formula & space group & system & theory & remark & result \\
\hline
alpha-As2Te3 & C2/m & Zr on As's site, on the 4i site with 6 Te neighbours at a mean 2.87 Å & DFT-HSE06 & - & Zr–Te nearest-neighbour bond length for charge +1 2.82 angstrom; displacement of Zr from the lattice site in charge state +1 0.27 angstrom; Zr–As nearest-neighbour bond length for charge -3 2.67 angstrom; displacement of Zr from the lattice site in charge state -3 0.59 angstrom \\
gas-phase dissociative ionization e⁻ + Mo(C4H6) → Mo + 1,3-C4H6⁺ + 2 e⁻ & - & ligand: butadiene & ωB97M-V//ωB97X-D3(BJ) & not checked against measurements; a ground state's spin is unsure & thermochemical threshold at 0 K 9.92 eV \\
B2 RuZr & - & - & r²SCAN + Boltzmann transport with electron-phonon scattering & this method missed its lab check on Hall coefficients for a constant mean free path & ordinary Hall coefficient for ω$_{cτ}$ ≪ 1 at 295 K (R$_H$ < 0 for electrons) 10.4 ×10⁻¹⁰ m³/C; Hall mobility limited by electron-phonon scattering at T = 295 K 170 cm² V⁻¹ s⁻¹ \\
amorphous HfO$_2$ film surface with an areal OH density of 6.7/nm² & - & reaction MoCl5 → MoCl4* + Cl* at a full inhibitor layer of (dimethylamino)trimethylsilane (bound by SiMe3(NMe2) + H* → SiC3H9* + C2H7N; 2.5 per nm²), 1.19 nm² supercell, gas pressure 10 Pa & transition-state theory on HSE06-D3(BJ)//r²SCAN+rVV10 & not checked against measurements; one patch of a glass that a learned potential made; with estimated vibrations & log k (base 10, k in s⁻¹) for the surface reaction from the adsorbed state at 400 °C 3.2 \\
bare Ru(0001) surface & - & reaction Ru(tmm)(CO)3 → Ru(tmm)(CO)3* (between the inhibitors; Ru(tmm)(CO)3 = tricarbonyl(trimethylenemethane)ruthenium) at a full inhibitor layer of (dimethylamino)trimethylsilane (bound by SiMe3(NMe2) → SiC5H14N* + ½ H2; 1.9 per nm²), 1.57 nm² supercell, gas pressure 10 Pa & transition-state theory on optB88-vdW//r²SCAN+rVV10 & not checked against measurements; from a constrained structure, not a true saddle; the inhibitors move aside, over an unknown barrier; the top may be a constrained point on the way into the layer; with estimated vibrations & log k (base 10, k in s⁻¹) for the surface reaction from the adsorbed state at 250 °C 1.0 \\
amorphous InGaZnO4 of low density (4.75 g/cm³) & - & O atom (bonded to 1 In, 1 Ga and 2 Zn; 3.89 Å from the defect) at interstitial H (charge -1; as a hydroxyl; nearest metals Ga at 2.4 Å, Zn at 2.5 Å, In at 2.5 Å, Zn at 3.0 Å and In at 3.0 Å) & HSE06 on r²SCAN geometries & such values missed their lab check; a learned potential made the glass; it may ionize in a larger cell; metals trap two of the electrons, and in HSE06 such forms are almost never as stable as charge +1 & ¹⁷O quadrupolar coupling constant C_Q -2.81 MHz \\
gas-phase dissociation Mo(NtBu)2(NH2)2⁻ → Mo(NtBu)2(NH2)⁻ + NH2 & - & - & ωB97M-V//ωB97X-D3(BJ) & not checked against measurements & fragmentation energy at 0 K 2.78 eV \\
α-quartz SiO2 & P3221 & interstitial Au, net spin 0 μB at charge +1 and 1 μB at charge 0 & HISS & one charge is never the lowest (negative U); this method missed its lab check & donor level (+1/0) above E$_v$ 6.05 eV; donor level (+1/0) below E$_c$ 2.92 eV \\
RuAl(110) (clean surface) & - & surface Ru atom (bonded to H, 6 Al and 4 Ru, and to C and N of the adsorbate; 0.2 Å above the adsorbate-free surface's top heavy atom) beside reacted Ta(NMe2)5 (split into C8H24N4Ta (on Al and Ru), C2H5N (on Al and Ru) and H (on Ru)), 1.00 nm⁻² coverage & r²SCAN+rVV10 & other products may be lower & ruthenium–hydrogen bond length 1.66 angstrom; length of the shortest ruthenium–aluminum bond 2.54 angstrom; max. Ru-Al bond distance 2.71 angstrom; min. Ru-Ru bond distance 2.95 angstrom; maximum bond distance r$_{max}$(Ru–Ru) 3.14 angstrom; r(Ru_surf–C_ads) 2.12 angstrom \\
HfO2/SiO2 on Si(001) (model 2) & - & Hf atom (bonded to 6 O at 1.96 to 2.19 Å; 1.2 Å into the amorphous HfO2 from the SiO2/HfO2 interface nearest the channel's lower face) in a stack & DFT-HSE06 & one small model of the interface & IAO atomic charge of hafnium in the electronic ground state 1.59 e \\
S replacing Si at the (113) twin boundary in C54-phase TiSi$_2$ & - & substituting on the most compressed Si site, one solute atom per 0.72 nm², with a the shortest axis and c the longest & DFT-r2SCAN & not checked against measurements & segregation energy relative to a substitutional site in bulk TiSi$_2$ (negative = favorable segregation) -0.32 eV \\
amorphous indium zinc oxide with an atomic In:Zn ratio of 5:1 & - & O atom (bonded to 3 In and 1 Zn; 3.67 Å from the defect) at an O vacancy (charge +2; the missing O was bonded to 4 In and 1 Zn; nearest metals Zn at 2.2 Å, In at 2.5 Å, In at 2.6 Å, In at 2.7 Å and In at 2.8 Å) & LAK on r²SCAN geometries & such values missed their lab check; a learned potential made the glass & ¹⁷O quadrupolar coupling constant C_Q -2.91 MHz \\
amorphous Si3N4 with 4.3 NH2 and 4.3 NH per nm², carrying the product of N-H* + Mo(NtBu)2(NMe2)2 → N-Mo(NtBu)2(NMe2)* + HNMe2 & - & H2 adsorbed, 2.33 nm² of surface per supercell & transition-state theory on HSE06-D3(BJ)//r²SCAN+rVV10 & not checked against measurements; one patch of a glass that a learned potential made; the slab has a lower form & Arrhenius activation energy of molecular desorption at 250 °C 0.02 eV; log10 of the first-order rate constant for molecular desorption in s⁻¹ at 150 °C 12.7; log10 of the first-order rate constant for molecular desorption in s⁻¹ at 250 °C 12.8; log10 of the first-order rate constant for molecular desorption in s⁻¹ at 350 °C 12.8; log10 of the first-order rate constant for molecular desorption in s⁻¹ at 450 °C 12.8 \\
shorted SrRuO$_3$(001)/PbTiO$_3$(001)/SrRuO$_3$(001) MFM stack (tetragonal P4mm ferroelectric, SrO electrode termination) & - & 17 cation planes thick, ending in TiO2, cubic perovskite SrRuO3 strained to fit the film, abrupt single-domain model, with Zr in place of all the outermost cations at its top interface, polarized toward the top interface, planes counted from the interface that the polarization points away from & r²SCAN+rVV10 & not checked against measurements & electronic density of states D(E$_F$) in cation layer 1 0.012 per eV per cation; electronic density of states D(E$_F$) in cation layer 2 0.0028 per eV per cation; electronic density of states D(E$_F$) in cation layer 3 0.00031 per eV per cation; electronic density of states D(E$_F$) in cation layer 4 0.00012 per eV per cation; electronic density of states D(E$_F$) in cation layer 5 1.4e-05 per eV per cation; electronic density of states D(E$_F$) in cation layer 6 4.2e-06 per eV per cation \\
elementary step *OH → *H + *O on the Si-terminated (10$\bar{1}$2) surface of TaSi$_2$ & - & - & harmonic transition-state theory on RPBE//rev-vdW-DF2 & the surface itself rearranges & log10 of the reverse rate coefficient in s⁻¹ per surface site at 300 °C, for unit coverages of the reacting species 1.6 \\
amorphous indium gallium oxide with an atomic In:Ga ratio of 1:1 & - & O atom (bonded to 3 In and 1 Ga at 1.85 to 2.40 Å), undefected host, quenched structure no. 4 & DFT-r2SCAN & such values missed their lab check; a learned potential made the glass & ¹⁷O quadrupolar coupling constant C_Q 2.96 MHz; quadrupolar asymmetry 0.77 \\
reaction Bi(SH)$_2$(g) + e⁻ → Bi(SH)⁺(g) + SH(g) + 2e⁻ & - & - & CCSD(T)//ωB97X-D3(BJ) & not checked against measurements & thermochemical threshold at 0 K 9.65 eV \\
O_C in the Ti$_3$AlC(001)–m-HfO$_2$(001)–Ti$_3$AlC(001) capacitor stack & - & 2.1 Å into the electrode, measured from interface 1, bonded to 6×Ti, 7.5×10¹³/cm² & DFT-PBEsol & one site in one model; not checked against measurements & formation energy at the electrode's Fermi level (against O2 molecules and graphite) -3.41 eV \\
H-terminated Si$_{0.5}$Ge$_{0.5}$(100)-(2×1) (one H per dimer atom) & - & F atom (bonded to Si of the surface) of reacted NF3 (split into F2N (on Ge) and F (on Si)), 0.82 nm⁻² coverage & HSE06 ΔSCF on r²SCAN+rVV10 geometries & not checked against measurements; one random arrangement of the alloy; other products may be lower & chemical shift ΔE$_b$ of the fluorine 1s binding energy relative to fluorine bonded to nitrogen in NF$_3$ vapour -4.67 eV \\
tetragonal InCu$_2$Lu$_2$ & #127 & r²SCAN geometry & r²SCAN + spin-orbit coupling + Boltzmann transport with a constant mean free path & the same calculation in r2SCAN missed its lab check; so anisotropic that a polycrystal's value can lie far from the mean & Hall carrier concentration n$_H$ at 295 K (from the magnitude of the mean R$_H$) 3.67 ×10²² cm⁻³; carrier Hall mobility normalised to a mean free path of 1 nm at 295 K 1.34 cm² V⁻¹ s⁻¹ \\
Si(CH3)(OCH(CH2N(CH3)2)(CH3)) adsorbed on Cu(111) & - & - & r²SCAN+rVV10//rev-vdW-DF2 & the same calculation in rev-vdW-DF2 missed its lab check & formation energy with gas-phase CH$_4$, SiH$_4$, H$_2$O, NH$_3$ and H$_2$ molecules as reference 3.20 eV \\
bare W(110) surface & - & bis(cyclopentadienyl)dimethylhafnium adsorbed on a full inhibitor layer of ethanol (bound by EtOH → C2H5O* + ½ H2; 6.7 per nm²), less one molecule per cell,, 1.48 nm² supercell, gas pressure 10 Pa & transition-state theory on r²SCAN+rVV10 & not checked against measurements; the reference layer relaxed to a lower form; with estimated vibrations & log10 of the equilibrium fractional coverage of the molecular (non-dissociated) precursor state at 250 °C, ignoring its reactions -8.1 \\
cubic C (carbon) & #227 & uniaxial tension along [100] superimposed on a constant hydrostatic pressure of 8 GPa, other stress components relaxed, stress and strain relative to the hydrostatic state & HSE06 on r²SCAN geometries & not checked against measurements & theoretical tensile strength (estimated at the strain of the r2SCAN stress peak) 244.9 GPa \\
Mo(110) with a terrace Cl coverage of 5.4 nm⁻² & - & etch step *MoCl3 + *Cl → MoCl4(g) (the Mo is an adatom, and takes Cl from the terrace), periodic surface cell, 1.12 nm² in area & RPBE//r²SCAN+rVV10 & not checked against measurements; the open-shell product is less sure & ΔE$_{rxn}$ (to separated products) 2.10 eV; product desorption energy, starting from its lowest-energy adsorption mode found 2.90 eV \\
gas-phase reaction V(NtBu)(OiPr)3 → V(NtBu)(OH)(OiPr)2 + propene & - & - & r²SCAN-D4//PBE0-D3(BJ) & not checked against measurements & one-step activation enthalpy at 298 K 231.1 kJ mol⁻¹ \\
amorphous In-Ga oxide (In:Ga = 1:2) & - & O atom (bonded to 2 In and 1 Ga; 2.69 Å from the defect) at an O vacancy holding one H (charge +1; as H on metal; the missing O was bonded to 2 In and 1 Ga; nearest metals Ga at 1.9 Å, In at 2.2 Å, In at 2.4 Å, Ga at 3.0 Å and Ga at 3.4 Å) & DFT-r2SCAN & not checked against measurements; a learned potential made the glass; without the cell's charged background, about 0.2 eV higher per unit of positive charge; with the core hole its sign may differ & O 1s binding energy shift in the initial-state approximation, relative to the O mean in the pristine film 0.32 eV; defect-induced initial-state shift in the O 1s binding energy of the same atom 0.20 eV \\
one Ru atom adsorbed on a freestanding 1H-MoS$_2$ monolayer bearing one upper-surface V_S, at 4% biaxial tension & - & relaxed adsorption geometry, approach from above & r²SCAN+rVV10 & - & Bader partial charge of ruthenium 0.06 e; Hirshfeld magnetic moment of Ru 1.90 μB; N↑ − N↓ 2 μB; shortest ruthenium–molybdenum distance 2.61 angstrom \\
decomposition of adsorbed SiH$_3$N(C(CH$_3$)(NCH$_3$))(CH$_3$) to adsorbed N,N'-dimethylacetamidinate and adsorbed SiH$_3$ over the Co/Si-terminated (100) surface of CoSi & - & Me-amd: N,N'-dimethylacetamidinate & optB88-vdW//rev-vdW-DF2 & not checked against measurements & reaction energy with each species adsorbed separately -0.29 eV \\
anatase TiO2 & I41/amd & N on O's site next to interstitial H, charge +1, spin 1/2, about Cs symmetry, nucleus: O with 3 Ti at 1.92 to 1.99 Å, 2.61 Å from the atom with the most spin, mean of 2 alike & r²SCAN on HSE06 geometries & this charge is never the stable one; in a test radical the isotropic part was over 25% off the all-electron value & isotropic part of the ¹⁷O hyperfine tensor -1.69 MHz; ¹⁷O anisotropic HFCC A$_{aniso}$ (A∥ = A$_{iso}$ + 2A_aniso) -2.05 MHz \\
cadmoselite (cadmium selenide) & - & N$_{\mathrm{i}}$ & DFT-HSE06 & a lower state may be missing; this method missed its lab check on levels & 0–0 transition energy for hole capture starting from charge state 0 0.90 eV; relaxation energy for hole capture in charge state 0 0.59 eV; mean phonon energy E$_{ph}$ for capture of a hole by the 0 charge state 44 meV; classical energy barrier for hole capture by multiphonon emission at charge 0 0.04 eV \\
GaN:B (2.08 cat%), layered hexagonal structure with the layers fixed flat & - & fully relaxed, single Ga$_{47}$BN$_{48}$ SQS & HSE06 on r²SCAN+rVV10 geometries & not checked against measurements & total energy difference with respect to the wurtzite phase 479.5 meV per formula unit \\
Sr–Hf pair (neutral atoms, isolated) & - & lowest-energy electronic solution found, head-on encounter, energy as E$_{CM}$ & scalar-relativistic CCSD(T) & not checked against measurements; lacks spin-orbit coupling, which matters here & distance of closest approach at 1 eV 2.523 angstrom; distance of closest approach at 3 eV 2.176 angstrom; distance of closest approach at 10 eV 1.806 angstrom; distance of closest approach at 30 eV 1.502 angstrom; distance of closest approach at 100 eV 1.192 angstrom \\